DFT results

r2SCAN+rVV10 predicts that ZrCl4 adsorbed on TiN(111) terminated by a complete O layer on the sites of the next N layer (coverage 1.08 per nm², reacted: split into ZrCl3 (on O) and Cl (on Ti), 1 Zr-Cl bond opened) (remark: not checked against measurements; an idealized termination; other products may be lower) has an adsorption energy of the reacted state relative to the gas-phase molecule (negative if exothermic) of -1.63 eV.

r2SCAN+rVV10 gives PCl3 adsorbed on bare W(110) (coverage 0.88 per nm², reacted: split into P (on W) and 3 × Cl (on W), 3 P-Cl bonds opened) (remark: this method missed its lab check; other products may be lower) an adsorption energy of the reacted state relative to the gas-phase molecule (negative if exothermic) of -9.00 eV.

HSE06-D3//r2SCAN+rVV10 gives SF6 adsorbed on Si(100)-(2×1), with one NH2 and one H on each dimer, and every NH2 on the same side of the row (coverage 0.85 per nm², reacted: split into SF4 (unbound) and 2 × F (on Si), 2 S-F bonds opened) (remark: not checked against measurements; other products may be lower) an adsorption energy of the reacted state relative to the gas-phase molecule (negative if exothermic) of -3.77 eV.

RPBE predicts that CF on O-precovered Ru(0001) (quarter monolayer, hcp hollows, 2×2 periodicity) (coverage 0.99 per nm², reacted: split into CO (with O from the surface, on Ru) and F (on Ru), 1 C-F bond opened) (remark: not checked against measurements; other products may be lower) has an adsorption energy of the reacted state relative to the gas-phase molecule (negative if exothermic) of -5.13 eV.

RPBE-D3//r2SCAN+rVV10 gives tBuCOOH adsorbed on α-cristobalite SiO2(101) with 2.4 OSiMe3 and 2.4 OH per nm² (coverage 0.61 per nm², reacted: C6H13O2 (with CH3 from the surface, on Si)) (remark: not checked against measurements; one of several forms of this termination; other products may be lower) an adsorption energy of the reacted state relative to the gas-phase molecule (negative if exothermic) of -0.97 eV.

ωB97M-V//r2SCAN+rVV10 predicts that acetylacetone (enol) adsorbed on bare bixbyite Y2O3(111) (coverage 0.52 per nm², reacted: split into C5H7O2 (on Y) and H (on O), 1 O-H bond opened) (remark: other products may be lower) has an adsorption energy of the reacted state relative to the gas-phase molecule (negative if exothermic) of -3.68 eV.

rev-vdW-DF2//r2SCAN+rVV10 predicts that HfBr4 adsorbed on hydroxylated m-HfO2(-111), 2.3 terminal + 2.3 bridging OH nm⁻² (coverage 0.76 per nm², reacted: split into HfBr3 (on Hf and O) and Br (on Hf), 1 Br-Hf bond opened) (remark: not checked against measurements; other products may be lower) has an adsorption energy of the reacted state relative to the gas-phase molecule (negative if exothermic) of -2.70 eV.

vdW-DF2 predicts that Cu(111) with adsorbed Mn2(CO)10 and no other surface species or termination layer (coverage 0.67 per nm², reacted: split into 2 × MnC5O5 (on Cu), 1 Mn-Mn bond opened) (remark: the same calculation in r2SCAN+rVV10 missed its lab check; other products may be lower) has an adsorption energy of the reacted state relative to the gas-phase molecule (negative if exothermic) of -0.67 eV.

RPBE-D3//r2SCAN+rVV10 predicts that Si2H6 on clean monoclinic ZrO2(-111) (coverage 0.75 per nm², reacted: split into SiH3 (on O) and SiH3 (on Zr), 1 Si-Si bond opened) (remark: not checked against measurements; other products may be lower) has an adsorption energy of the reacted state relative to the gas-phase molecule (negative if exothermic) of -0.97 eV.

r2SCAN+rVV10 gives O3 on Cl-terminated Si0.5Ge0.5(100)-(2×1), with one Cl per dimer atom (coverage 0.82 per nm², reacted: split into 2 × O (on Si) and O (on Ge and Si), 2 O-O bonds opened) (remark: not checked against measurements; one random arrangement of the alloy; other products may be lower) an adsorption energy of the reacted state relative to the gas-phase molecule (negative if exothermic) of -12.45 eV.

rev-vdW-DF2 predicts that SiH3(NEt2) adsorbed on Ir(111), with a quarter layer of O in fcc hollows (2×2) (coverage 0.98 per nm², reacted: split into SiC4H11N (on Ir and O), OH (with O from the surface, unbound) and H (on Ir), 2 Si-H bonds opened) (remark: not checked against measurements; other products may be lower) has an adsorption energy of the reacted state relative to the gas-phase molecule (negative if exothermic) of -4.20 eV.

HSE06-D3//r2SCAN+rVV10 predicts that SiH2Cl2 adsorbed on fluorinated rutile TiO2(110) with 5.2 terminal and 5.2 bridging F per nm² (coverage 0.87 per nm², reacted: split into SiHF2Cl (with F2 from the surface, unbound) and HCl (unbound), 1 Si-H and 1 Si-Cl bonds opened and 1 Cl-H bond formed) (remark: not checked against measurements; electrons probably enter the slab's conduction band, so it's sensitive to the cell and method; depends on the slab's thickness; the surface is metastable, as it has a lower form; other products may be lower) has an adsorption energy of the reacted state relative to the gas-phase molecule (negative if exothermic) of -1.54 eV.

ωB97M-V//r2SCAN+rVV10 gives AlEt3 adsorbed on amorphous InGaZnO4 with 6.9 OH per nm² (coverage 0.86 per nm², reacted: split into AlC4H10 (on O) and C2H5 (on Ga), 1 Al-C bond opened) (remark: not checked against measurements; one small patch, and a learned potential made the glass; counts from the monomer, though the vapour can be largely dimers; the surface is metastable, as it has a lower form; other products may be lower) an adsorption energy of the reacted state relative to the gas-phase molecule (negative if exothermic) of -2.78 eV.

r2SCAN+rVV10 predicts that ruthenocene on a clean cobalt (0001) surface (coverage 1.19 per nm², reacted: split into RuC10H9 (on Co) and H (on Co), 1 C-H bond opened) (remark: this method missed its lab check; other products may be lower) has an adsorption energy of the reacted state relative to the gas-phase molecule (negative if exothermic) of -1.49 eV.

HSE06-D3//r2SCAN+rVV10 gives EtSH adsorbed on bare bixbyite In2O3(111) (coverage 0.56 per nm², reacted: split into C2H5S (on In) and H (on O), 1 S-H bond opened) (remark: not checked against measurements; other products may be lower) an adsorption energy of the reacted state relative to the gas-phase molecule (negative if exothermic) of -2.56 eV.

vdW-DF2 gives B2H6 adsorbate on a clean CoSi2(111) substrate ending in a Si/Co/Si trilayer (coverage 0.91 per nm², reacted: split into B2H5 (on Co and Si) and H (on Co), 1 B-H bond opened) (remark: not checked against measurements; other products may be lower) an adsorption energy of the reacted state relative to the gas-phase molecule (negative if exothermic) of 0.10 eV.

rev-vdW-DF2 predicts that EtSH adsorbed on bare θ-TaN(0001), ending in Ta (coverage 1.12 per nm², reacted: split into C2H5 (on Ta), S (on Ta) and H (on Ta), 1 S-C and 1 S-H bonds opened) (remark: the same calculation in r2SCAN+rVV10 missed its lab check; the surface is metastable, as it has a lower form; other products may be lower) has an adsorption energy of the reacted state relative to the gas-phase molecule (negative if exothermic) of -6.11 eV.

HSE06-D3//r2SCAN+rVV10 predicts that ZrCp(NMe2)3 adsorbed on amorphous Al2O3 with 7.2 OH per nm² (coverage 0.45 per nm², reacted: ZrC11H24N3 (with H from the surface, on O)) (remark: not checked against measurements; one small patch, and a learned potential made the glass; the surface is metastable, as it has a lower form; other products may be lower) has an adsorption energy of the reacted state relative to the gas-phase molecule (negative if exothermic) of -2.45 eV.

r2SCAN+rVV10 predicts that adsorption structure of SiH2Cl2 on bare, non-hydroxylated β-Mo2N(001) (coverage 0.69 per nm², reacted: split into SiH (on Mo), H (on Mo) and 2 × Cl (on Mo), 1 Si-H and 2 Si-Cl bonds opened) (remark: this method missed its lab check; the surface is metastable, as it has a lower form; other products may be lower) has an adsorption energy of the reacted state relative to the gas-phase molecule (negative if exothermic) of -4.44 eV.

r2SCAN+rVV10 gives clean ZrN(100) with adsorbed HCl (coverage 0.73 per nm², reacted: split into Cl (on Zr) and H (on Zr), 1 Cl-H bond opened) (remark: this method missed its lab check; the program warned about an electronic state) an adsorption energy of the reacted state relative to the gas-phase molecule (negative if exothermic) of -2.86 eV.

rev-vdW-DF2//r2SCAN+rVV10 predicts that N2O on an unpassivated Ge(100) wafer surface, p(2×2) with buckled dimers (coverage 0.78 per nm², reacted: split into N2 (unbound) and O (on Ge), 1 N-O bond opened) (remark: the same calculation in r2SCAN+rVV10 missed its lab check; other products may be lower) has an adsorption energy of the reacted state relative to the gas-phase molecule (negative if exothermic) of -2.88 eV.

ωB97M-V//r2SCAN+rVV10 predicts that XeF2 adsorbed on fluorinated wurtzite ZnO(10-10), with 11.9 F per nm² (coverage 0.75 per nm², reacted: split into XeF (on O) and F (on Zn), 1 Xe-F bond opened) (remark: not checked against measurements; the surface is metastable, as it has a lower form; other products may be lower) has an adsorption energy of the reacted state relative to the gas-phase molecule (negative if exothermic) of -1.22 eV.